Simulation summary

[HSE06] chalcopyrite ZnSiP2 (space group I-42d), at 10 GPa: theoretical direct gap Eg,dir = 1.817 eV [expt.: ZnSiP2 (I-42d) at ambient pressure: smallest direct gap = 2.96 eV (298 K)]
[HSE06] monoclinic NiP2 (space group C2/c), +3% biaxial strain in the (010) plane (remark: doubtful: the k-points may have missed a band edge, or a crossing of bands): theoretical direct gap Eg,dir = 1.456 eV [expt.: unstrained NiP2 (C2/c): optical gap = 0.73 eV (300 K, direct)]
[M05-2X] θ-Al2O3 (space group C2/m): theoretical direct gap Eg,dir = 10.54 eV [expt.: Al2O3 (α, R-3c): band gap = 8.8 eV (300 K)]
[GW (G0W0@r²SCAN)] CaZnP (space group C2/m, No. 12), +3% [010] uniaxial strain: theoretical direct gap Eg,dir = 1.380 eV
[OFR2] Sr2CdO3 (space group Imm2), +2.4% biaxial strain in the (001) plane, other dimensions held: theoretical direct gap Eg,dir = 1.530 eV
[HSE06] Al3Ga2PAs4 (space group Imm2, No. 44), pressure: 0.5 GPa: theoretical direct gap Eg,dir = 2.095 eV
[r²SCAN+D3(BJ)-ATM] Ba4N2HCl (space group R-3m, No. 166): theoretical direct gap Eg,dir = 1.354 eV
[HSE06] MgCd4Te5 (space group I-4m2, No. 119): theoretical direct gap Eg,dir = 1.807 eV
[PBEsol0] In5N2As3 (space group I-4m2, No. 119): theoretical direct gap Eg,dir = 0.343 eV
[ωB97X] MgHgS2 (space group Cm, No. 8): theoretical direct gap Eg,dir = 7.154 eV
[HSE06+D3] Sr2SCl2 (space group P-3m1): theoretical direct gap Eg,dir = 5.235 eV
[B3PW91] Li4AuBr5 (space group R3m, No. 160): theoretical direct gap Eg,dir = 2.915 eV
[HSE06] YO2 (space group C2/m, No. 12): theoretical direct gap Eg,dir = 5.922 eV
[HISS] NaLiCuPS4 (space group I-4), -1.6% biaxial strain in the (001) plane: theoretical direct gap Eg,dir = 4.053 eV
[DD-PBE0] Cd2HgSeTe2 (space group C2, No. 5): theoretical direct gap Eg,dir = 1.071 eV
[mBEEF] cesium hexafluorostannate (space group P-3m1, No. 164): theoretical direct gap Eg,dir = 6.552 eV
[HSE06] CdSb2 (space group I4122, No. 98), +1.5% biaxial strain in (110), no Poisson relaxation: theoretical direct gap Eg,dir = 0.669 eV
[HSEsol] aluminium phosphide (space group P42/mnm, No. 136), under uniaxial strain of +3% in the [001] direction, other dimensions fixed: theoretical direct gap Eg,dir = 2.149 eV [expt.: unstrained AlP (F-43m): smallest direct gap = 3.56 eV (300 K)]
[evGW0@r²SCAN] NaAlAsH (space group P63mc, No. 186): theoretical direct gap Eg,dir = 4.082 eV
[GW (G0W0@r²SCAN)] LiH4WNS4 (space group I-4, No. 82): theoretical direct gap Eg,dir = 3.789 eV
[r2SCAN] Pb4MgTeSe4 (space group I4/m, No. 87): theoretical direct gap Eg,dir = 1.376 eV
[HSE06] Mg2HfZrN4 (space group P2/m, No. 10), +3.6% biaxial strain in (010), no Poisson relaxation: theoretical direct gap Eg,dir = 2.070 eV
[HSE06] LaAuCdSb2 (space group P3m1, No. 156), at the lattice parameters of LaAuZnSb2: theoretical direct gap Eg,dir = 0.524 eV
[PBEsol] Pb3SnO6 (space group R-3, No. 148), pressure: 6 GPa: theoretical direct gap Eg,dir = 1.737 eV
[evGW0@r²SCAN] Sb4Se4I3Cl (space group Cm): theoretical direct gap Eg,dir = 1.101 eV
[LDA] CsRbV2N4 (space group F-43m, No. 216): theoretical direct gap Eg,dir = 0.540 eV
[HSE06] SnC2N4 (space group Pn-3m, No. 224): theoretical direct gap Eg,dir = 5.128 eV
[HSE06] Na2CaGeCl6 (space group R3, No. 146), -2.25% biaxial strain in (0001), no Poisson relaxation: theoretical direct gap Eg,dir = 5.130 eV
[HSE06] CaSe3 (space group Pc, No. 7): theoretical direct gap Eg,dir = 1.238 eV, directional harmonic mean hole mass ⟨1/mh*⟩⁻¹ = 0.425 mₑ
[r2SCAN] MgAgCl3 (space group R-3), +1.5% biaxial strain in the (0001) plane: theoretical direct gap Eg,dir = 3.713 eV
[HSE06] sodium metazirconate (space group Cmmm, No. 65): theoretical direct gap Eg,dir = 5.284 eV
[PBEsol] BaCO3 (space group R3m): theoretical direct gap Eg,dir = 4.673 eV